Calculated properties

At the r2SCAN meta-GGA level, the point defect W_Al in wurtzite aluminum nitride shows a shortest W–N separation, defect charge +1 of 1.99 Å, an off-center displacement of W (charge state +1) of 0.19 Å, a shortest W–N separation, defect charge -1 of 2.06 Å, an off-center displacement of W (charge state -1) of 0.53 Å, a shortest W–N separation, defect charge -2 of 2.11 Å and an off-center displacement of W (charge state -2) of 0.26 Å.